Computed values

[r²SCAN+rVV10] wurtzite-type CoO(0001) surface with a bridging OH coverage of 5.7 nm⁻² (model of the native oxide of Co), reaction Ru(dmbd)(CO)3 → Ru(dmbd)(CO)2* + CO (Ru(dmbd)(CO)3 = tricarbonyl(2,3-dimethylbutadiene)ruthenium), lateral cell area: 1.40 nm² (remark: this method missed its lab check on barriers; a lower path may exist): activation barrier (from the adsorbed state) = 1.25 eV, transition-state energy (relative to the separated reactants) = 0.46 eV
[rev-vdW-DF2] cyclo[CH₂CH₂CH₂CH₂CH]/CoSi₂(111) adsorption system (Si-terminated surface): net Bader charge on the adsorbate = -0.56 e, work function change on adsorption (one adsorbate per 1.12 nm²) = -0.40 eV, highest harmonic wavenumber of the adsorbate = 2995 cm-1
[PBE0-D3(BJ)] gas-phase reaction SiH3(NiPr2) → SiH4 + iPrN=CMe2 (remark: not checked against measurements): activation enthalpy at 298 K (one step) = 279.3 kJ/mol, activation entropy at 298 K and 1 bar (one step) = -11 J/(mol K)
[r²SCAN on HSE06 geometries] α-quartz SiO₂ (space group P3₂21), complex of Si-site Ge and O-site C, charge -1, spin 1/2, about C1 symmetry, nucleus: O with 2 Si at 1.60 to 1.65 Å, 2.81 Å from the atom with the most spin (remark: in a test radical the isotropic part was over 25% off the all-electron value): isotropic ¹⁷O hyperfine coupling a = -9.03 MHz, axial ¹⁷O hyperfine coupling b (A∥ = a + 2b) = -5.63 MHz